Computed values

Crystal & Symmetry & Method & Result & lab value \\
\hline
Nb2CH & P3m1 & DFT-r2SCAN & ρ 7.40 g/cm3; energy above the convex hull of competing phases -32 meV atom⁻¹; energy of cohesion 6.27 eV atom⁻¹; total DOS at the Fermi energy 0.28 per eV per atom & - \\
rhombohedral B$_{22}$P$_{3}$S$_{4}$ & R-3m, rhombohedral & DFT-r2SCAN & ρ 2.51 g/cm3; energy above the convex hull of competing phases 9 meV atom⁻¹; energy of cohesion 5.81 eV atom⁻¹ & - \\
Na3Nb2VTe6 & P63/mcm & r2SCAN+rVV10 & ρ 5.84 g/cm3; energy of cohesion 3.80 eV atom⁻¹ & - \\
rhombohedral Cs$_{5}$Tl$_{3}$Ni$_{8}$Cr$_{12}$O$_{48}$ & R3, rhombohedral & r2SCAN+U & ρ 4.68 g/cm3; energy above the convex hull of competing phases -3 meV atom⁻¹ & - \\
monoclinic Pt$_{5}$P$_{5}$HS$_{5}$Cl$_{2}$ & Pc, monoclinic & DFT-r2SCAN & ρ 6.05 g/cm3; energy above the convex hull of competing phases 2 meV atom⁻¹; energy of cohesion 4.26 eV atom⁻¹ & - \\
monoclinic AlCrV$_{2}$O$_{8}$ & C2/m, monoclinic & r2SCAN+U & ρ 3.83 g/cm3; energy above the convex hull of competing phases 9 meV atom⁻¹ & - \\
tetragonal BaHgTe$_{2}$ & I-42d, tetragonal & r2SCAN+rVV10 & ρ 6.72 g/cm3; energy above the convex hull of competing phases 130 meV atom⁻¹; energy of cohesion 3.01 eV atom⁻¹ & - \\
Nb12SnGe3 & Fm-3 & DFT (LDA) & ρ 9.04 g/cm3; energy above the convex hull of competing phases 31 meV atom⁻¹; total DOS at the Fermi energy 1.43 per eV per atom & - \\
orthorhombic SnBi$_{6}$Sb$_{2}$Se & Imm2, orthorhombic & r2SCAN+rVV10 & ρ 8.49 g/cm3; energy of cohesion 2.77 eV atom⁻¹; total DOS at the Fermi energy 0.05 per eV per atom & - \\
tetragonal LaScNi$_{2}$Bi$_{2}$ & P-4m2, tetragonal & DFT-r2SCAN & ρ 8.75 g/cm3; energy above the convex hull of competing phases 127 meV atom⁻¹; energy of cohesion 4.30 eV atom⁻¹ & - \\
cubic ScTc$_{2}$ & Fd-3m, cubic & DFT-r2SCAN & ρ 7.94 g/cm3; energy above the convex hull of competing phases 35 meV atom⁻¹; energy of cohesion 5.80 eV atom⁻¹; total DOS at the Fermi energy 0.92 per eV per atom & - \\
rhombohedral Ba$_{3}$(AsO$_{4}$)$_{2}$ (tribarium diarsenate) & R-3m, rhombohedral & DFT-r2SCAN & ρ 5.57 g/cm3; energy above the convex hull of competing phases -171 meV atom⁻¹; energy of cohesion 5.18 eV atom⁻¹ & density 5.612 g/cm³ (trigonal) \\